Simulation summary

Within HSE06 on r²SCAN geometries, an O atom (bonded to 1 In and 3 Zn; to 2 In and 1 Zn without the defect; 2.15 Å from the defect) at an O vacancy holding one H (charge -1; as H on metal; the missing O was bonded to 2 In and 1 Zn; nearest metals Zn at 1.4 Å, Ga at 1.5 Å, In at 2.4 Å, Zn at 2.9 Å and Zn at 3.5 Å) in amorphous InGaZnO4 (cooled at 3 K/ps) (remark: such values missed their lab check; a learned potential made the glass; metals trap two of the electrons, and in HSE06 such forms are almost never as stable as charge +1) is found to have a quadrupole coupling C_Q of ¹⁷O of -5.26 MHz.